Simulation summary

Within rVV10, S substituting for F (site 1 of 2) in MgMoF6 (C2/m) (1 in 24) is found to have a total spin magnetic moment of the cell of 7 Bohr magnetons and a maximum local spin moment of 1.267 Bohr magnetons.